Simulation summary

HSE06+rVV10 on r2SCAN+rVV10 geometries predicts that one Na atom on free-standing monolayer h-BN with a single B vacancy, at 2% biaxial tension (landing site, 71 atoms in the sheet supercell) has a highest occupied level relative to vacuum on the atom side of -5.78 eV and an energy of the lowest unoccupied state referenced to the atom-side vacuum level of -3.41 eV.
r2SCAN with a full core hole gives an O atom (neighbours Zn at 1.98 Å (which has 4 O), In at 2.16 Å (5 O), In at 2.17 Å (6 O), In at 2.59 Å (5 O)) in amorphous indium gallium zinc oxide with an atomic ratio of In:Ga:Zn = 3:1:2 (quenched, defect-free, sample ID 2, 1 eV broadening applied, energy calibrant: measured ZnO peak) (remark: such values missed their lab check; a learned potential made the glass) an O K-edge XANES onset energy at σ = 0.25 Mb of 531.16 eV, a spectral centroid E_c of the oxygen K-edge absorption in the range 528 to 548 eV of 538.40 eV, an O K-edge NEXAFS peak position (1st of 2) of 536.9 eV and an O K-edge absorption peak energy (2nd of 2 peaks) of 545.8 eV.
rev-vdW-DF2 predicts that a parallel bilayer of WSi2N4 in AbBcBbA AbBcBbA stacking (registry given bottom first, anions in caps) (remark: not checked against measurements; sensitive to the choice of valence shells) has an energy relative to AbBcBbA BcCaCcB stacking of 57.38 meV per unit cell and an interlayer separation measured between the facing planes of atoms of 3.483 Å.
HSE06 on r2SCAN+rVV10 geometries gives HfO2 (polar orthorhombic, Pca2_1) co-doped with Al on 12.5% and Ge on 6.25% of cation sites, with charge-compensating vacancies on 3.12% of the O sublattice (unstressed, one Hf26Al4Ge2O62 SQS, +P to −P along the lowest unconstrained path located, 32 f.u. switched) (remark: the polar phase is strongly distorted) a calculated electronic band gap (at the transition state) of 5.32 eV.